DFT results

HRhS2 (Pmn21) was studied in HSE06+D3, where its lattice parameter a equals 3.525 Å, its b-axis length equals 7.804 Å, its unit-cell edge length c equals 4.589 Å, its calculated density equals 4.420 g/cm^3, its average nearest-neighbor distance equals 1.841 Å and its shortest Rh nearest-neighbour distance equals 2.341 Å.
Ba$_3$MgO (Pm$\bar{3}$m) was studied in AM05, where its lowest ω$_{opt}$(Γ) (< 0 if imaginary) equals 51.28 cm-1.
Within HSE06, NiB$_4$ (R$\bar{3}$m) (-1% biaxial strain parallel to (0001)) is found to have a density of states within about 0.2 eV of the Fermi energy of 0.097 states/eV per atom, a strain-induced change in total energy of 1.867 meV/atom and an avg. in-plane stress (+ = tension) of -4.289 GPa.
K2CaHfS4 (P2/m) was studied in BEEF-vdW, where its aggregate shear-wave velocity V$_S$ equals 2.849 km s⁻¹ and its Debye temperature from elastic constants equals 320.2 K.
Within PBEsol, cristobalite-type AlPO$_4$ (I$\bar{4}$) is found to have an energy relative to the Cmcm phase of -43.78 meV/atom.
Within r2SCAN, SiGe$_4$C (P3m1) (under 6 GPa pressure) is found to have a lattice parameter a of 3.671 Å, a unit-cell edge length c of 9.084 Å, a calculated density of 5.178 g/cm^3, an average nearest-neighbor distance of 2.171 Å, a shortest Si nearest-neighbour distance of 2.289 Å and a d$_{max}$ from Si to its first coordination shell of 2.359 Å.
AgGeNS (C2/c) was studied in PBEsol (remark: doubtful), where its total (electronic + ionic) dielectric constant equals 10.
Within PBEsol, MgSc$_2$Pd$_3$ (P4/mmm) is found to have a ρλ along the c-axis of 7.543 10⁻¹⁶ Ω m².